First-principles data

DFT (r2SCAN) run on Ni3Ga2Te2 in R-3m finished: mean Bader effective charge Q_B of Ni = -0.09 e, mean Bader effective charge Q_B of Ga = 0.41 e, mean Bader effective charge Q_B of Te = -0.28 e
DFT (r2SCAN) run on AlCoPdTi in F-43m finished: mean Bader effective charge Q_B of Ti = 1.44 e, mean Bader effective charge Q_B of Co = -0.94 e, mean Bader effective charge Q_B of Pd = -2.01 e, mean Bader effective charge Q_B of Al = 1.52 e
DFT (r2SCAN) run on YPdF7 in P21/c finished: mean Bader effective charge Q_B of Y = 2.45 e, mean Bader effective charge Q_B of Pd = 1.97 e, mean Bader effective charge Q_B of F = -0.63 e
DFT (r2SCAN) run on Ni6PtSb in P-6m2 finished: mean Bader effective charge Q_B of Ni = 0.06 e, mean Bader effective charge Q_B of Pt = -0.67 e, mean Bader effective charge Q_B of Sb = 0.32 e
DFT (r2SCAN) run on Ga3Sc3Zn2 in Cmcm finished: mean Bader effective charge Q_B of Sc = 1.49 e, mean Bader effective charge Q_B of Zn = -0.63 e, mean Bader effective charge Q_B of Ga = -1.07 e
DFT (r2SCAN) run on Ba2Mg2Pd in C2/c finished: mean Bader effective charge Q_B of Ba = 0.94 e, mean Bader effective charge Q_B of Mg = 0.42 e, mean Bader effective charge Q_B of Pd = -2.71 e
r²SCAN+rVV10 run on C10H5Cl4NS2 in P21 finished: mean Bader effective charge Q_B of C = 0.09 e, mean Bader effective charge Q_B of H = 0.09 e, mean Bader effective charge Q_B of N = -1.23 e, mean Bader effective charge Q_B of S = 0.32 e, mean Bader effective charge Q_B of Cl = -0.18 e
DFT (r2SCAN) run on Hf2Ta2Rh in I4/mmm finished: mean Bader effective charge Q_B of Hf = 1.19 e, mean Bader effective charge Q_B of Ta = -0.36 e, mean Bader effective charge Q_B of Rh = -1.65 e